First-principles data

As4 Ca2 Hf1 Zr1 (P2/m) / r2SCAN meta-GGA / states at the Fermi level per eV per atom of its element (Ca 3d): 0.075 / states at the Fermi level per eV per atom of its element (Hf 5d): 0.15 / states at the Fermi level per eV per atom of its element (Zr 4d): 0.21 / states at the Fermi level per eV per atom of its element (As 4s): 0.001 / states at the Fermi level per eV per atom of its element (As 4p): 0.096
Hf1 In5 Sc6 (Immm) / r2SCAN meta-GGA / states at the Fermi level per eV per atom of its element (Sc 3d): 0.88 / states at the Fermi level per eV per atom of its element (Hf 5d): 1.45 / states at the Fermi level per eV per atom of its element (In 5s): 0.013 / states at the Fermi level per eV per atom of its element (In 5p): 0.20
Ag1 Ba4 Zn3 (Pmm2) / r2SCAN meta-GGA / states at the Fermi level per eV per atom of its element (Ba 5d): 1.28 / states at the Fermi level per eV per atom of its element (Ag 4d): 0.038 / states at the Fermi level per eV per atom of its element (Zn 3d): 0.006
Ge2 In3 Pt1 Sc3 (P$\bar{6}$2m) / r2SCAN meta-GGA / states at the Fermi level per eV per atom of its element (Sc 3d): 1.00 / states at the Fermi level per eV per atom of its element (Pt 5d): 0.41 / states at the Fermi level per eV per atom of its element (In 5s): 0.076 / states at the Fermi level per eV per atom of its element (In 5p): 0.30 / states at the Fermi level per eV per atom of its element (Ge 4s): 0.064 / states at the Fermi level per eV per atom of its element (Ge 4p): 0.17
Mn1 Pd2 Si1 (Cmcm) / r2SCAN meta-GGA / states at the Fermi level per eV per atom of its element (Pd 4d): 0.13 / states at the Fermi level per eV per atom of its element (Mn 3d): 0.21 / states at the Fermi level per eV per atom of its element (Si 3p): 0.30
Ni7Pd5 (C2/m) / r2SCAN meta-GGA / states at the Fermi level per eV per atom of its element (Ni 3d): 1.02 / states at the Fermi level per eV per atom of its element (Pd 4d): 0.53
Mg3Zr12Zn (P4/mmm) / r2SCAN meta-GGA / states at the Fermi level per eV per atom of its element (Zr 4d): 0.95 / states at the Fermi level per eV per atom of its element (Zn 3d): 0.013
Fe1 Pt6 V2 (P$\bar{6}$2m) / r2SCAN meta-GGA / states at the Fermi level per eV per atom of its element (V 3d): 1.01 / states at the Fermi level per eV per atom of its element (Fe 3d): 0.74 / states at the Fermi level per eV per atom of its element (Pt 5d): 0.34
Ge1 Ir2 La2 (C2/c) / r2SCAN meta-GGA / states at the Fermi level per eV per atom of its element (La 5d): 0.62 / states at the Fermi level per eV per atom of its element (La 4f): 0.074 / states at the Fermi level per eV per atom of its element (Ir 5d): 0.39 / states at the Fermi level per eV per atom of its element (Ge 4s): 0.033 / states at the Fermi level per eV per atom of its element (Ge 4p): 0.35
P1 Si1 V6 (Pm$\bar{3}$) / r2SCAN meta-GGA / states at the Fermi level per eV per atom of its element (V 3d): 1.34 / states at the Fermi level per eV per atom of its element (Si 3p): 0.15 / states at the Fermi level per eV per atom of its element (P 3p): 0.082
Hf3 Pt1 Ru2 (P4/mmm) / r2SCAN meta-GGA / states at the Fermi level per eV per atom of its element (Hf 5d): 0.54 / states at the Fermi level per eV per atom of its element (Ru 4d): 0.33 / states at the Fermi level per eV per atom of its element (Pt 5d): 0.48
Mg1 Ni4 Sr1 (F$\bar{4}$3m) / r2SCAN meta-GGA / states at the Fermi level per eV per atom of its element (Sr 4d): 0.42 / states at the Fermi level per eV per atom of its element (Ni 3d): 0.79
Ce6Ni6P17 (I-43m) / r2SCAN meta-GGA / states at the Fermi level per eV per atom of its element (Ce 5d): 0.20 / states at the Fermi level per eV per atom of its element (Ce 4f): 1.36 / states at the Fermi level per eV per atom of its element (Ni 3d): 0.19 / states at the Fermi level per eV per atom of its element (P 3p): 0.063
Sc3NbNi8 (R3m) / r2SCAN meta-GGA / states at the Fermi level per eV per atom of its element (Sc 3d): 0.51 / states at the Fermi level per eV per atom of its element (Nb 4d): 1.26 / states at the Fermi level per eV per atom of its element (Ni 3d): 0.66
Ag2 Bi1 F8 Pb1 (P$\bar{1}$) / r2SCAN meta-GGA / states at the Fermi level per eV per atom of its element (Ag 4d): 2.29 / states at the Fermi level per eV per atom of its element (Pb 6s): 0.061 / states at the Fermi level per eV per atom of its element (Pb 6p): 0.022 / states at the Fermi level per eV per atom of its element (Bi 6s): 0.028 / states at the Fermi level per eV per atom of its element (Bi 6p): 0.036 / states at the Fermi level per eV per atom of its element (F 2p): 0.26
Ga1 In2 Y1 (P4/mmm) / r2SCAN meta-GGA / states at the Fermi level per eV per atom of its element (Y 4d): 0.57 / states at the Fermi level per eV per atom of its element (In 5s): 0.089 / states at the Fermi level per eV per atom of its element (In 5p): 0.27 / states at the Fermi level per eV per atom of its element (Ga 4s): 0.13 / states at the Fermi level per eV per atom of its element (Ga 4p): 0.30
Ag3 Bi1 (P6$_3$/mmc) / r2SCAN meta-GGA / states at the Fermi level per eV per atom of its element (Ag 4d): 0.041 / states at the Fermi level per eV per atom of its element (Bi 6s): 0.037 / states at the Fermi level per eV per atom of its element (Bi 6p): 0.54
Ca3MgAl (Pm-3m) / r2SCAN meta-GGA / states at the Fermi level per eV per atom of its element (Ca 3d): 0.54 / states at the Fermi level per eV per atom of its element (Al 3p): 0.61
MgZrPtAu (F-43m) / r2SCAN meta-GGA / states at the Fermi level per eV per atom of its element (Zr 4d): 1.09 / states at the Fermi level per eV per atom of its element (Pt 5d): 0.27 / states at the Fermi level per eV per atom of its element (Au 5d): 0.13
Ca2 Ga3 Ir1 (P6$_3$/mmc) / r2SCAN meta-GGA / states at the Fermi level per eV per atom of its element (Ca 3d): 0.26 / states at the Fermi level per eV per atom of its element (Ir 5d): 0.44 / states at the Fermi level per eV per atom of its element (Ga 4s): 0.029 / states at the Fermi level per eV per atom of its element (Ga 4p): 0.38
Ag2 Ga1 Sc1 (P6$_3$/mmc) / r2SCAN meta-GGA / states at the Fermi level per eV per atom of its element (Sc 3d): 1.26 / states at the Fermi level per eV per atom of its element (Ag 4d): 0.086 / states at the Fermi level per eV per atom of its element (Ga 4s): 0.023 / states at the Fermi level per eV per atom of its element (Ga 4p): 0.59
TaRh5In4 (P4/mmm) / r2SCAN meta-GGA / states at the Fermi level per eV per atom of its element (Ta 5d): 1.51 / states at the Fermi level per eV per atom of its element (Rh 4d): 0.51 / states at the Fermi level per eV per atom of its element (In 5s): 0.025 / states at the Fermi level per eV per atom of its element (In 5p): 0.15
Nd5 Sb3 (P6$_3$/mcm) / r2SCAN+rVV10 / states at the Fermi level per eV per atom of its element (Nd 5d): 1.20 / states at the Fermi level per eV per atom of its element (Sb 5s): 0.006 / states at the Fermi level per eV per atom of its element (Sb 5p): 0.092
CuSbS (Pnma) / r2SCAN meta-GGA / states at the Fermi level per eV per atom of its element (Cu 3d): 0.010 / states at the Fermi level per eV per atom of its element (Sb 5s): 0.00 / states at the Fermi level per eV per atom of its element (Sb 5p): 0.014 / states at the Fermi level per eV per atom of its element (S 3p): 0.015